LDA run on ordered In₀.₅Al₀.₅Sb [R3m], (11-20) surface plane, slab thickness = 4.4 Å finished: mean NN distance = 2.653 Å, film thickness measured between the outermost atomic centers = 2.989 Å, smallest interatomic separation = 2.608 Å
PBEsol run on magnesia, (110) surface plane, slab thickness = 10.4 Å finished: mean NN distance = 2.051 Å, film thickness measured between the outermost atomic centers = 8.850 Å, smallest interatomic separation = 2.007 Å
PBE+D3(BJ) run on Cl3 I3 Pb1 Ti1 [P3], ultrathin sheet, 2 layers thick finished: mean NN distance = 2.596 Å, thickness between the outermost atoms = 9.204 Å, mean interlayer d-spacing = 6.188 Å
PBE run on Bi1 Na1 Se1 Te1 [R3m], (11-20) surface plane, slab thickness = 6.5 Å finished: mean NN distance = 2.871 Å, film thickness measured between the outermost atomic centers = 4.572 Å, smallest interatomic separation = 2.608 Å
PBE+D3(BJ) run on Bi1 Sb3 Te6 [Cm], ultrathin sheet, 2 layers thick finished: mean NN distance = 2.905 Å, thickness between the outermost atoms = 9.750 Å, mean interlayer d-spacing = 6.125 Å
PBEsol run on Co1 Fe1 [R-3m], (10-10) surface plane, slab thickness = 3.6 Å finished: mean NN distance = 2.392 Å, film thickness measured between the outermost atomic centers = 2.259 Å, smallest interatomic separation = 2.376 Å
PBE+D3(BJ) run on orthorhombic lead monoxide, ultrathin sheet, 2 layers thick finished: mean NN distance = 2.250 Å, thickness between the outermost atoms = 8.638 Å, mean interlayer d-spacing = 5.914 Å
PBE run on Mg3ZnO4, (100) film, about 8 Å thick, with Cd for the outermost Mg finished: mean NN distance = 2.122 Å, thickness between the outermost atoms = 8.755 Å, substituent–host NN distance in the slab = 2.191 Å
PBEsol run on Cd1 Co1 O2 [R-3m], (10-10) surface plane, slab thickness = 5.3 Å finished: mean NN distance = 1.993 Å, film thickness measured between the outermost atomic centers = 4.852 Å, smallest interatomic separation = 1.895 Å
PBE run on rhombohedral elemental antimony, (11-20) surface plane, slab thickness = 13.1 Å finished: mean NN distance = 2.882 Å, film thickness measured between the outermost atomic centers = 10.72 Å, smallest interatomic separation = 2.851 Å
PBEsol run on Pt2GeSi [P21/m], (010) surface, 7.3 Å film finished: mean NN distance = 2.401 Å, film thickness measured between the outermost atomic centers = 5.850 Å, smallest interatomic separation = 2.352 Å
PBE run on Ge1 Ni1 Pd1 Si1, (010)-oriented slab, roughly 12 angstroms thick, using the ordered phase's crystallographic axes, outermost germanium atoms replaced by tantalum finished: mean NN distance = 2.397 Å, thickness between the outermost atoms = 10.82 Å, substituent–host NN distance in the slab = 2.417 Å
PBE run on ZnTe [F-43m], (110) surface, 13.1 Å film finished: mean NN distance = 2.640 Å, film thickness measured between the outermost atomic centers = 11.33 Å, smallest interatomic separation = 2.616 Å
PBEsol run on ordered Mg₀.₈Zn₀.₂O [Immm], (001) surface plane, slab thickness = 14.9 Å finished: mean NN distance = 2.063 Å, film thickness measured between the outermost atomic centers = 13.34 Å, smallest interatomic separation = 1.991 Å
PBEsol run on boron monophosphide, (110)-oriented slab, about 10 Å thick, with arsenic in place of the outermost phosphorus finished: mean NN distance = 1.935 Å, thickness between the outermost atoms = 8.616 Å, substituent–host NN distance in the slab = 1.996 Å
LDA run on hafnium dioxide [P4₂/nmc], (100) surface plane, slab thickness = 5.3 Å finished: mean NN distance = 2.071 Å, film thickness measured between the outermost atomic centers = 3.577 Å, smallest interatomic separation = 2.020 Å